Simulation summary

Within rev-vdW-DF2, La2SeSTe4 (Pm) is found to have a D(E) averaged from about 0.4 eV below to about 0.4 eV above E_F of 0.195 states/eV per atom.
Within DFT-r2SCAN, the (100) surface of WPd3 (Pmmn) (6.8 Å film) is found to have a D(E) averaged from about 0.2 eV below to about 0.2 eV above E_F of 0.859 states/eV per atom.
A Co substitutional on Cr (Co_{Cr}) in CrMoC2 (P63/mmc, #194) (doped with 12.5% cobalt) was studied in DFT-PBEsol, where its D(E) averaged from about 0.4 eV below to about 0.4 eV above E_F equals 0.560 states/eV per atom.
Within optB88-vdW, the (100) surface of V4WRu (Cmmm) (6.3 Å film) is found to have a D(E) averaged from about 0.2 eV below to about 0.2 eV above E_F of 1.276 states/eV per atom.
Within DFT-PBEsol, the Zn2Ni4Y2La (010) surface (C2/m, #12) (6.2 Å slab) is found to have a surface energy per unit area of 1.50 J/m2.
Within DFT (LDA), a Sb substitutional on Te (Sb_{Te}) (site 2 of 3) in ordered ZnS0.25Te0.75 (R3m, #160) (on 1 of 12 sublattice sites) is found to have a calculated E_LUMO − E_HOMO of 0.000 eV.
Within TASK, Ti substituting for Zn (site 1 of 3) in 6H-ZnS (P63mc) (1 in 18) is found to have a total spin moment per cell of 2 μB and a maximum spin magnetic moment on a single atom of 1.409 μB.
AlSr2O3H (I4mm, #107) was studied in DFT-PBEsol, where its calculated widest gap in the density of states around E_F equals 3.798 eV and its calculated E_LUMO − E_HOMO equals 3.798 eV.
Within DFT-HSE06, the LuSeO3F (010) surface (P21/m, #11) (10.3 Å slab) is found to have a mean nearest-neighbour (NN) spacing of 1.848 Å, a slab thickness between the outermost nuclei of 9.348 Å and a minimum nearest-neighbour distance of 1.651 Å.
the Sn3Co2Y3 (010) surface (C2/m, #12) (4.3 Å slab) was studied in DFT-HSE06, where its calculated energy band gap equals 0.00 eV.
In3GaAl2N6 (C2) was studied in DFT-PBEsol, where its cell volume per atom equals 12.9 Å^3/atom.
Sn2Ti3N5 (C2/m, #12) was studied in PET-OMat-S (machine-learned potential), where its heat of formation equals -0.67 eV per atom.